CaF2 (No. 225), Na_i diffusion, fluorite-type, +1 charge state
functional: r2SCAN
ΔE_m for 3D migration: 2.54 eV

BaYCuTe3 (Cmcm), Cu migration by the vacancy mechanism, charge: 1, path: the easiest
functional: HSE06 on a learned potential's paths
migration barrier E_m: 1.41 eV